Calculations on wurtzite ZnTe [No. 186] (sheared by +3.6% between the [11-20] and [0001] axes) with AM05 yield an elastic strain energy of 2.000 meV/atom and a stress in shear of 0.605 GPa.